First-principles data

Compound  Symmetry  Functional  Result
Mg2TiO4  P4122  Boltzmann equation in r²SCAN  wave-like tunneling fraction of the lattice thermal conductivity at 300 K from the Boltzmann transport equation with r2SCAN 6.23 %; κ_L,max/κ_L,min (r2SCAN, 300 K) 1.01; lowest directional κ_L at 300 K (r2SCAN) 12.63 W/mK; mean relative phonon linewidth at 300 K (r2SCAN) 1.7 %; average lattice thermal conductivity at 300 K from the Boltzmann transport equation with r2SCAN 12.66 W/mK
orthorhombic Bi2CdBa2  Cmc21  r²SCAN+rVV10  bulk modulus 30 GPa